First-principles data

## Si-I, substitutional Mg atom, charge +1, spin 3/2, about Td symmetry, nucleus: Si with 3 Si at 2.33 Å and 1 Mg at 2.59 Å, 2.59 Å from the atom with the most spin, mean of 4 alike
r²SCAN on HSE06 geometries results
remark: a mean over unlike nuclei or directions; the isotropic part lacks core polarization
isotropic ²⁹Si hyperfine parameter A_iso: -23.9 MHz
²⁹Si dipolar hyperfine coupling T (A∥ = a_iso + 2T): -11.4 MHz

## 4H-SiC (P63mc), F on C's site, 4H polytype, charge +2, spin 1/2, on the quasi-cubic site of C, about Cs symmetry, nucleus: Si with 4 C at 1.87 to 1.91 Å, 2.88 Å from the atom with the most spin, mean of 2 alike
HSE06 results
remark: this charge is never the stable one; rough, as it's sensitive to the k-mesh; the isotropic part lacks core polarization
isotropic ²⁹Si hyperfine parameter A_iso: -29.3 MHz
²⁹Si dipolar hyperfine coupling T (A∥ = a_iso + 2T): -1.27 MHz

## beta-Si3N4, Au interstitial defect, charge -2, spin 1/2, about Cs symmetry, nucleus: Si with 4 N at 1.74 to 1.79 Å, 2.92 Å from the atom with the most spin
DD-PBE0 on HSE06 geometries results
remark: this charge is never the stable one; the isotropic part lacks core polarization
isotropic ²⁹Si hyperfine parameter A_iso: -10.3 MHz
²⁹Si dipolar hyperfine coupling T (A∥ = a_iso + 2T): -0.69 MHz